{"formula": "Ir3Al", "sg": "I4/mcm", "xc": "MACE-MPA-0 (machine-learned potential)", "volume [Å³ per atom]": 14.4}